With DFT-LDA, we obtain for ordered CdSe0.25S0.75 [P-43m] an isotropic shear modulus μ (Hill approximation) of 17.80 GPa, an isotropic Young's modulus in the Voigt–Reuss–Hill (VRH) scheme of 48.73 GPa and a formation energy referenced to the F-43m phases of CdS and CdSe of 3.886 meV atom⁻¹.